Formula; Space group; experimental value; Theory; Remark; Result
Bi2Nb; I4/mcm, no. 140; -; r2SCAN+rVV10; -; "σ_abs/V for a small spherical nanoparticle in water at λ = 400–700 nm 9.6 μm²/μm³; σ_abs/V for a small spherical nanoparticle in water at λ = 700–1350 nm 4.7 μm²/μm³"
Cs2SrVI6; Fm-3m; -; r2SCAN+U+rVV10; -; mean atomic volume 43.7 Å³ per atom
Co2MnSi; P4/mmm; -; r2SCAN meta-GGA; -; "σ_abs/V for a small spherical nanoparticle in water at λ = 400–700 nm 8.5 μm²/μm³; σ_abs/V for a small spherical nanoparticle in water at λ = 700–1350 nm 6.3 μm²/μm³"
Sn3Mg; Pm-3m, no. 221; -; r2SCAN meta-GGA; -; "R at λ = 450 nm 80 %; R at λ = 550 nm 80 %; R at λ = 633 nm 89 %; R at λ = 650 nm 90 %"
Hg2AsCl2; C2/m, no. 12; -; HSE06 hybrid DFT; -; "theoretical smallest direct gap 2.54 eV; theoretical E_g (with SOC) 2.28 eV; theoretical spin-orbit-corrected direct band-gap energy 2.57 eV"
Pd3TaRb2S6; Fmmm, no. 69; -; r2SCAN meta-GGA; -; "occupation n_4p per Rb atom 6.0; occupied Rb 4p band center relative to the Fermi level -12.32 eV; occupation n_4d per Pd atom 8.9; occupied Pd 4d band center relative to the Fermi level -3.93 eV; occupation n_5d per Ta atom 3.7; occupation n_3p per S atom 4.6"
ScAgTe2O8; Cmmm, no. 65; -; r2SCAN meta-GGA; -; "Te–O nearest-neighbor distance 1.87 Å; Sc–O nearest-neighbor distance 2.08 Å; Ag–O nearest-neighbor distance 2.27 Å"
TaOCl2; C2/m, no. 12; TaOCl2 (phase not stated): formation enthalpy -188 kcal/mol; r2SCAN+rVV10; -; formation energy per atom -2.16 eV/atom
Cu2Tl3O4; C2/c, no. 15; -; r2SCAN shifted to the HSE06 gap; -; "theoretical absorption onset energy minus bandgap 0.00 eV; photon energy hν at the 10 per micron onset of direct absorption 1.12 eV; direct absorption coefficient at 589 nm 18 per μm; ideal solar cell efficiency for a 0.5 μm thick absorber with direct absorption only 32.6 %"
AlZnPS; R3m, no. 160; -; r2SCAN shifted to the HSE06 gap; -; "long-wavelength refractive index 2.48; high-frequency dielectric constant 6.16; optical constant n at 589 nm 2.61; Δn(λ → ∞) 0.005; birefringence at 589 nm 0.006; Abbe number 16"
EuSn3; Pm-3m; -; r2SCAN meta-GGA; -; "interband contribution to ε_2 at 0.5 eV 143; interband contribution to ε_2 at 0.75 eV 103; interband contribution to ε_2 at 1 eV 80; interband contribution to ε_2 at 1.25 eV 57; interband contribution to ε_2 at 1.5 eV 43; interband contribution to ε_2 at 2 eV 25"
CrZrB4; Cmmm, no. 65; -; r2SCAN meta-GGA; -; "unsigned quadrupole coupling constant (QCC) of Cr 6.61 MHz; maximum chromium nuclear quadrupole resonance (NQR) frequency 3.52 MHz"
Sn3Rh9Y3As2; P-62m, no. 189; -; r2SCAN meta-GGA; metallic, and in good metals electrons carry most of the heat; "Pugh ratio (K/G) 2.39; longitudinal wave speed c_L 5.14 km/s; transverse sound velocity 2.66 km/s; Debye sound velocity v_D 2.98 km/s; Debye temperature T_D 343 K; theoretical minimum κ_L 0.87 W m-1 K-1"
α-Sr2CuB2O6; -; -; r2SCAN meta-GGA; -; "m*_DOS (electrons) 7.8 m₀; effective density of states in the conduction band at 300 K 5.5e+20 per cm³; energy separation to the next conduction band of the same spin 0.00 eV; energy offset to the CBM of the other spin channel 2.50 eV; m_h* 3.2 m₀; valence-band density-of-states effective mass 1.9 m₀"
Fr2Np3O8(TeO3)2; P-1; -; r2SCAN+U; -; magnetic moment per atom 0.00 μB/atom
Mg2BiTlO6; R3, no. 146; -; r2SCAN shifted to the HSE06 gap; -; "theoretical absorption onset energy minus bandgap 0.22 eV; photon energy hν at the 10 per micron onset of direct absorption 2.89 eV; direct absorption coefficient at 589 nm 0.63 per μm; ideal solar cell efficiency for a 0.5 μm thick absorber with direct absorption only 17.0 %"